{"formula": "Gd3InO6", "sg": "R-3", "xc": "Boltzmann equation in r2SCAN", "remark": "without scattering by spins", "ratio of the best direction's lattice thermal conductivity to the worst's at 300 K by the Boltzmann equation in r2SCAN": 1.15, "lattice thermal conductivity in its worst direction at 300 K by the Boltzmann equation in r2SCAN [W/(m K)]": 9.68, "mean lattice thermal conductivity in r2SCAN at 300 K [W/(m K)]": 10.6}
{"formula": "Sc3Al5O12", "sg": "Ia-3d, #230", "xc": "Boltzmann equation in r2SCAN", "ratio of the best direction's lattice thermal conductivity to the worst's at 300 K by the Boltzmann equation in r2SCAN": 1.00, "mean width of the phonons, as a share of their frequency, at 300 K by the Boltzmann equation in r2SCAN [%]": 2.58, "mean lattice thermal conductivity in r2SCAN at 300 K [W/(m K)]": 5.1}
{"formula": "Ge8Se7S", "sg": "P-1, #2", "xc": "Boltzmann equation in r2SCAN+rVV10", "ratio of the best direction's lattice thermal conductivity to the worst's at 300 K by the Boltzmann equation in r2SCAN": 4.47, "lattice thermal conductivity in its worst direction at 300 K by the Boltzmann equation in r2SCAN [W/(m K)]": 1.49, "mean width of the phonons, as a share of their frequency, at 300 K by the Boltzmann equation in r2SCAN [%]": 0.90, "mean lattice thermal conductivity at 300 K by the Boltzmann equation in r2SCAN [W/(m K)]": 3.72}
{"formula": "Pt2SeS", "sg": "P-4m2, #115", "xc": "Boltzmann equation in r2SCAN", "ratio of the best direction's lattice thermal conductivity to the worst's at 300 K by the Boltzmann equation in r2SCAN": 1.18, "lattice thermal conductivity in its worst direction at 300 K by the Boltzmann equation in r2SCAN [W/(m K)]": 43.54, "mean width of the phonons, as a share of their frequency, in r2SCAN at 300 K [%]": 0.3, "mean lattice thermal conductivity at 300 K by the Boltzmann equation in r2SCAN [W/(m K)]": 48.88}
{"formula": "Ag2ZnGeTe4", "sg": "I-42m, #121", "xc": "Boltzmann equation in r2SCAN+rVV10", "remark": "without scattering by electrons", "ratio of the best direction's lattice thermal conductivity to the worst's at 300 K by the Boltzmann equation in r2SCAN": 1.50, "lattice thermal conductivity in its worst direction at 300 K by the Boltzmann equation in r2SCAN [W/(m K)]": 1.04, "mean lattice thermal conductivity at 300 K by the Boltzmann equation in r2SCAN [W/(m K)]": 1.38}
{"formula": "Pd3SnO8", "sg": "P21/c, #14", "xc": "Boltzmann equation in r2SCAN", "ratio of the best direction's lattice thermal conductivity to the worst's at 300 K by the Boltzmann equation in r2SCAN": 1.32, "lattice thermal conductivity in its worst direction at 300 K by the Boltzmann equation in r2SCAN [W/(m K)]": 26.76, "mean width of the phonons, as a share of their frequency, at 300 K by the Boltzmann equation in r2SCAN [%]": 0.48, "mean lattice thermal conductivity at 300 K by the Boltzmann equation in r2SCAN [W/(m K)]": 30.03}
{"formula": "BaMnAsF", "sg": "P4/nmm, #129", "xc": "Boltzmann equation in r2SCAN", "remark": "without scattering by spins", "ratio of the best direction's lattice thermal conductivity to the worst's at 300 K by the Boltzmann equation in r2SCAN": 1.67, "lattice thermal conductivity in its worst direction at 300 K by the Boltzmann equation in r2SCAN [W/(m K)]": 4.15, "mean lattice thermal conductivity in r2SCAN at 300 K [W/(m K)]": 6}
{"formula": "Gd5Y3O12", "sg": "I212121, #24", "xc": "Boltzmann equation in r2SCAN", "remark": "without scattering by spins", "ratio of the best direction's lattice thermal conductivity to the worst's at 300 K by the Boltzmann equation in r2SCAN": 1.04, "lattice thermal conductivity in r2SCAN at 300 K in the worst direction [W/(m K)]": 9.50, "mean lattice thermal conductivity at 300 K by the Boltzmann equation in r2SCAN [W/(m K)]": 9.76}
{"formula": "Bi2MnTe4", "sg": "R-3m", "xc": "Boltzmann equation in r2SCAN+rVV10", "remark": "without scattering by spins", "ratio of the best direction's lattice thermal conductivity to the worst's at 300 K by the Boltzmann equation in r2SCAN": 2.65, "lattice thermal conductivity in r2SCAN with dispersion forces at 300 K in the worst direction [W/(m K)]": 0.66, "mean lattice thermal conductivity at 300 K by the Boltzmann equation in r2SCAN [W/(m K)]": 1.39}
{"formula": "Ta9Ir8AuGa2Ge7", "sg": "P3m1, #156", "xc": "Boltzmann equation in r2SCAN", "ratio of the best direction's lattice thermal conductivity to the worst's at 300 K by the Boltzmann equation in r2SCAN": 1.43, "lattice thermal conductivity in its worst direction at 300 K by the Boltzmann equation in r2SCAN [W/(m K)]": 16.62, "mean width of the phonons, as a share of their frequency, at 300 K by the Boltzmann equation in r2SCAN [%]": 0.20, "mean lattice thermal conductivity in r2SCAN at 300 K [W/(m K)]": 21.3}
{"formula": "HfNiSi", "sg": "Pnma, #62", "xc": "Boltzmann equation in r2SCAN", "remark": "without scattering by electrons; metallic, and in good metals electrons carry most of the heat; the lattice part leaves out scattering by electrons, so may be too high", "ratio of the best direction's lattice thermal conductivity to the worst's at 300 K by the Boltzmann equation in r2SCAN": 1.36, "lattice thermal conductivity in its worst direction at 300 K by the Boltzmann equation in r2SCAN [W/(m K)]": 13.21, "mean lattice thermal conductivity in r2SCAN at 300 K [W/(m K)]": 16.0}
{"formula": "SrSnTeO6", "sg": "P312, #149", "xc": "Boltzmann equation in r2SCAN", "ratio of the best direction's lattice thermal conductivity to the worst's at 300 K by the Boltzmann equation in r2SCAN": 2.28, "lattice thermal conductivity in its worst direction at 300 K by the Boltzmann equation in r2SCAN [W/(m K)]": 4.36, "mean width of the phonons, as a share of their frequency, in r2SCAN at 300 K [%]": 1.0, "mean lattice thermal conductivity at 300 K by the Boltzmann equation in r2SCAN [W/(m K)]": 8.09}
{"formula": "CrWO4", "sg": "P-1", "xc": "Boltzmann equation in r2SCAN", "remark": "without scattering by spins", "ratio of the best direction's lattice thermal conductivity to the worst's at 300 K by the Boltzmann equation in r2SCAN": 1.24, "lattice thermal conductivity in its worst direction at 300 K by the Boltzmann equation in r2SCAN [W/(m K)]": 20.91, "mean lattice thermal conductivity in r2SCAN at 300 K [W/(m K)]": 23.8}
{"formula": "B2AsP", "sg": "P-42c, #112", "xc": "Boltzmann equation in r2SCAN", "ratio of the best direction's lattice thermal conductivity to the worst's at 300 K by the Boltzmann equation in r2SCAN": 1.04, "lattice thermal conductivity in its worst direction at 300 K by the Boltzmann equation in r2SCAN [W/(m K)]": 264.13, "mean width of the phonons, as a share of their frequency, at 300 K by the Boltzmann equation in r2SCAN [%]": 0.12, "mean lattice thermal conductivity in r2SCAN at 300 K [W/(m K)]": 271.0}
{"formula": "antiperovskite Sr3SbN", "sg": "Pm-3m", "xc": "Boltzmann equation in r2SCAN+rVV10", "ratio of the best direction's lattice thermal conductivity to the worst's at 300 K by the Boltzmann equation in r2SCAN": 1.00, "lattice thermal conductivity in its worst direction at 300 K by the Boltzmann equation in r2SCAN [W/(m K)]": 2.78, "mean width of the phonons, as a share of their frequency, in r2SCAN with dispersion forces at 300 K [%]": 3.4, "mean lattice thermal conductivity at 300 K by the Boltzmann equation in r2SCAN [W/(m K)]": 2.78}